Simulation summary

[GGA-PBEsol] ordered Ge0.9375Si0.0625 (space group #6): lattice constant a = 6.919 Å, lattice constant b = 4.009 Å, lattice constant c = 13.12 Å